DFT results

Compound & Symmetry & Case & Theory & Remark & Formation energy E$_f$ [eV] \\
\hline
In$_4$HgSeTe$_2$ & P2/m, #10 & neutral Se monovacancy, vs. pure elements, 32 atoms/cell & vdW-DF-cx & doubtful: it includes the strain energy of another functional's geometry & 1.63 \\